DFT results

r2SCAN predicts that barium zinc oxysulfide (BaZnOS) (Cmcm) (gap: HSE06, wavelength: 589, thickness: 500) has a calculated Kane energy at the minimum direct band gap of 1.24 eV. r²SCAN+U gives Ni2GeO4 (Fd-3m) (gap: HSE06, wavelength: 589, thickness: 500) a calculated Kane energy at the minimum direct band gap of 0.00 eV. r2SCAN predicts that BGGSe (BaGa2GeSe6) (P1) (gap: HSE06, wavelength: 589, thickness: 500) has a calculated Kane energy at the minimum direct band gap of 2.96 eV. r2SCAN predicts that rutile germanium dioxide (P42/mnm) (gap: G0W0, wavelength: 589, thickness: 500) has a calculated Kane energy at the minimum direct band gap of 0.00 eV.